formula; case; method; remark; highest H vibrational frequency in the harmonic approximation [1/cm]; H Bader charge [e]
H_O in low-density a-InGaZnO4 (4.75 g/cm³); charge +1, H coordinated to In at 1.80 Å, nearest-neighbour O of H at 2.86 Å; r2SCAN; "a learned potential made the glass; this method's wavenumbers just missed their lab check"; 1481; -0.43